Calculated properties

| crystal | system | method | remark | result |
|---|---|---|---|---|
| trimethylsilylated α-cristobalite SiO2(101) (2.4 OSiMe3/nm², 2.4 OH/nm²) | C atom (in a molecule with no bond to the surface; bonded to 3 C) of intact adsorbed benzaldehyde, coverage 0.61 per nm² | r2SCAN ΔSCF on r2SCAN+rVV10 geometries | not checked against measurements; one of several forms of this termination; at best metastable, as a reacted form is lower | core-level C 1s binding-energy shift (relative to C bonded to 3 C in gaseous benzaldehyde) -0.56 eV; initial-state part of the C 1s shift (relative to C bonded to 3 C in gaseous benzaldehyde) 0.22 eV; final-state (screening) part of the C 1s shift (relative to C bonded to 3 C in gaseous benzaldehyde) -0.78 eV |
| hydroxylated monoclinic HfO2(-111), with 2.3 terminal OH and 2.3 bridging OH per nm² | C atom (in C4H12NSi; bonded to 3 H and C; one of 2 alike) of the adsorbed product of the step O-H* + SiH2(NEt2)2 → O-SiH2(NEt2)* + HNEt2, coverage 0.76 per nm² | r2SCAN ΔSCF on r2SCAN+rVV10 geometries | not checked against measurements; the product may have lower forms | core-level C 1s binding-energy shift (relative to C bonded to 3 H and C in gaseous SiH2(NEt2)2) -0.42 eV; initial-state part of the C 1s shift (relative to C bonded to 3 H and C in gaseous SiH2(NEt2)2) 0.49 eV; final-state (screening) part of the C 1s shift (relative to C bonded to 3 H and C in gaseous SiH2(NEt2)2) -0.91 eV |